the Σ19 (331)[1-10] symmetric tilt grain boundary in diamond-cubic C
functional: r2SCAN
remark: from thin grains and few k-points, so it can be tenths of an eV off
highest occupied eigenvalue relative to the bulk VBM: -0.14 eV
lowest unoccupied level with respect to the bulk conduction band bottom: -0.47 eV

Σ13 (320)[001] symmetric tilt grain boundary in rock-salt MgO
functional: PBEsol
remark: from thin grains and few k-points, so it can be tenths of an eV off
highest occupied eigenvalue relative to the bulk VBM: 0.29 eV
lowest unoccupied level with respect to the bulk conduction band bottom: -0.80 eV

(021) TB in monoclinic HfO2
functional: r2SCAN
remark: from thin grains and few k-points, so it can be tenths of an eV off
highest occupied eigenvalue relative to the bulk VBM: -0.11 eV
lowest unoccupied level with respect to the bulk conduction band bottom: -0.03 eV

the Σ13 (320)[001] symmetric tilt grain boundary in rutile SnO2
functional: PBEsol
remark: from thin grains and few k-points, so it can be tenths of an eV off; may depend on the cell's size
highest occupied eigenvalue relative to the bulk VBM: -0.07 eV
lowest unoccupied level with respect to the bulk conduction band bottom: -0.17 eV

the (111) twin boundary in β-Ga2O3
functional: PBEsol
remark: from thin grains and few k-points, so it can be tenths of an eV off; the two grains' band edges are offset, which narrows the gap
highest occupied eigenvalue relative to the bulk VBM: -0.03 eV
lowest unoccupied level with respect to the bulk conduction band bottom: -0.13 eV

rutile TiO2 (201)[010] symmetric tilt grain boundary
functional: PBEsol
remark: from thin grains and few k-points, so it can be tenths of an eV off; the two grains' band edges are offset, which narrows the gap; may depend on the cell's size
highest occupied eigenvalue relative to the bulk VBM: -0.09 eV
lowest unoccupied level with respect to the bulk conduction band bottom: 0.12 eV

the Σ13 (320)[001] symmetric tilt grain boundary in diamond-cubic Ge
functional: r2SCAN
remark: from thin grains and few k-points, so it can be tenths of an eV off
highest occupied eigenvalue relative to the bulk VBM: -0.01 eV
lowest unoccupied level with respect to the bulk conduction band bottom: -0.22 eV

Σ99 (557)[1-10] symmetric tilt grain boundary in diamond-cubic Si
functional: PBEsol
remark: from thin grains and few k-points, so it can be tenths of an eV off; a lower structure may exist; the cell has a built-in field; may depend on the cell's size
highest occupied eigenvalue relative to the bulk VBM: -0.14 eV
lowest unoccupied level with respect to the bulk conduction band bottom: 0.04 eV

the (012) twin boundary in monoclinic ZrO2
functional: PBEsol
remark: from thin grains and few k-points, so it can be tenths of an eV off; the two grains' band edges are offset, which narrows the gap; a lower structure may exist; may depend on the cell's size
highest occupied eigenvalue relative to the bulk VBM: -0.10 eV
lowest unoccupied level with respect to the bulk conduction band bottom: 0.06 eV

(11-23) twin boundary in corundum Al2O3
functional: PBEsol
remark: from thin grains and few k-points, so it can be tenths of an eV off; the two grains' band edges are offset, which narrows the gap
highest occupied eigenvalue relative to the bulk VBM: 0.79 eV
lowest unoccupied level with respect to the bulk conduction band bottom: -0.15 eV